We ran r2SCAN+D3(BJ) on Ti2H3Br3 in Amm2 and found that its volume is 22 Å³ per atom.